First-principles data

gas-phase dissociation GeMe(OH)⁻ → Ge(OH) + CH3⁻
functional: ωB97M-V//ωB97X-D3(BJ)
remark: not checked against measurements
dissociation energy at 0 K: 2.96 eV

unimolecular decomposition of isolated OsO⁺ to Os and O⁺
functional: ωB97M-V//ωB97X-D3(BJ)
remark: not checked against measurements; a ground state's spin is unsure
dissociation energy at 0 K: 9.57 eV

gas-phase fragmentation of the TiClBr⁻ anion to TiCl⁻ and atomic bromine
functional: ωB97M-V//ωB97X-D3(BJ)
remark: not checked against measurements; a ground state's spin is unsure; the ion may have a lower form
dissociation energy at 0 K: 4.45 eV

gas-phase dissociation GaMe2(SMe)⁺ → GaMe2 + SMe⁺
functional: ωB97M-V//ωB97X-D3(BJ)
remark: not checked against measurements
dissociation energy at 0 K: 4.40 eV

gas-phase fragmentation of the SiHFBr2⁻ anion to SiFBr2⁻ and atomic hydrogen
functional: ωB97M-V//ωB97X-D3(BJ)
remark: not checked against measurements
dissociation energy at 0 K: 1.49 eV

gas-phase dissociation TiCpF3⁺ → TiF3⁺ + Cp
functional: ωB97M-V//ωB97X-D3(BJ)
remark: not checked against measurements
dissociation energy at 0 K: 3.07 eV

gas-phase dissociation thiophene⁺ → C4H3S (SMILES [c]1ccsc1) + H⁺
functional: ωB97M-V//ωB97X-D3(BJ)
remark: not checked against measurements
dissociation energy at 0 K: 9.71 eV

reaction SiHClI⁺(g) → SiHI⁺(g) + Cl(g)
functional: ωB97M-V//ωB97X-D3(BJ)
remark: not checked against measurements
dissociation energy at 0 K: 4.54 eV